First-principles data

gas-phase electron-impact dissociative ionization As(SH)₂ + e⁻ → SH⁺ + As(SH) + 2e⁻ by B2GP-PLYP-D3(BJ)//ωB97X-D3(BJ) (remark: not checked against measurements) => thermochemical threshold energy at 0 K 12.80 eV
gas-phase dissociative ionization e⁻ + Ge(OH)(hfac) → Ge(OH)⁺ + hfac + 2 e⁻, hfac: hexafluoroacetylacetonato by ωB97M-V//ωB97X-D3(BJ) (remark: not checked against measurements) => thermochemical threshold energy at 0 K 10.98 eV
gas-phase dissociative electron attachment e⁻ + GeHMeCl2 → GeHMeCl⁻ + Cl by CCSD(T)//ωB97X-D3(BJ) (remark: not checked against measurements) => thermochemical threshold energy at 0 K 2.06 eV
gas-phase dissociative ionization e⁻ + InMe(NMe2)2 → InMe(NMe2) + NMe2⁺ + 2 e⁻ by r2SCAN-D4//ωB97X-D3(BJ) (remark: not checked against measurements; a ground state's spin is unsure; the ion is taken intact, though it has a lower isomer) => thermochemical threshold energy at 0 K 10.77 eV
gas-phase dissociative electron attachment e⁻ + LaCl3(NCMe) → LaCl2(NCMe)⁻ + Cl, NCMe: acetonitrile by B2GP-PLYP-D3(BJ)//ωB97X-D3(BJ) (remark: not checked against measurements) => thermochemical threshold energy at 0 K 3.29 eV
SiCl₃⁺ + I + 2e⁻ channel in electron ionization of gaseous SiCl₃I by ωB97M-V//ωB97X-D3(BJ) (remark: not checked against measurements) => thermochemical threshold energy at 0 K 10.83 eV
gas-phase dissociative attachment (e + Mg(CF₃)₂ → CF₃ + Mg(CF₃)⁻) by B2GP-PLYP-D3(BJ)//ωB97X-D3(BJ) (remark: not checked against measurements) => thermochemical threshold energy at 0 K 1.18 eV
gas-phase ion-pair formation e⁻ + i-C4H10 → iBu⁺ (rearranged) + H⁻ + e⁻, parent molecule: isobutane by CCSD(T)//ωB97X-D3(BJ) (remark: not checked against measurements) => thermochemical threshold energy at 0 K 10.18 eV
the gas-phase dissociative ionization e⁻ + Nb(O)H3 → NbH3 + O⁺ + 2 e⁻ by r2SCAN-D4//ωB97X-D3(BJ) (remark: not checked against measurements; a structure keeps a stray imaginary mode) => thermochemical threshold energy at 0 K 21.73 eV
Al(PH₃)⁺ + Cl + 2e⁻ channel in electron ionization of gaseous AlCl(PH₃) by CCSD(T)//ωB97X-D3(BJ) (remark: not checked against measurements) => thermochemical threshold energy at 0 K 10.38 eV
gas-phase dissociative ionization e⁻ + ZnCl(dmae) → ZnCl + dmae⁺ (rearranged) + 2 e⁻, dmae: 2-dimethylaminoethoxo by B2GP-PLYP-D3(BJ)//ωB97X-D3(BJ) (remark: not checked against measurements) => thermochemical threshold energy at 0 K 9.10 eV
gas-phase dissociative electron attachment e⁻ + Sc(vinyl)Cl2 → ScCl2 + C2H3⁻ by CCSD(T)//ωB97X-D3(BJ) (remark: not checked against measurements) => thermochemical threshold energy at 0 K 3.22 eV
F-loss channel forming YO⁻ in DEA to gaseous YOF by r2SCAN-D4//ωB97X-D3(BJ) (remark: not checked against measurements) => thermochemical threshold energy at 0 K 4.88 eV
Cl⁻ production by DEA to gas-phase TeCl(SH) with Te(SH) as the neutral fragment by ωB97M-V//ωB97X-D3(BJ) (remark: not checked against measurements) => thermochemical threshold energy at 0 K -1.01 eV
the gas-phase dissociative ionization e⁻ + Rh(allyl) → Rh + allyl⁺ + 2 e⁻ by B2GP-PLYP-D3(BJ)//ωB97X-D3(BJ) (remark: not checked against measurements; a ground state's spin is unsure; an atom's spin-orbit lowering may be too small) => thermochemical threshold energy at 0 K 11.27 eV
gas-phase ion-pair dissociation e⁻ + WOBr → WBr⁺ + O⁻ + e⁻ by B2GP-PLYP-D3(BJ)//ωB97X-D3(BJ) (remark: not checked against measurements) => thermochemical threshold energy at 0 K 14.10 eV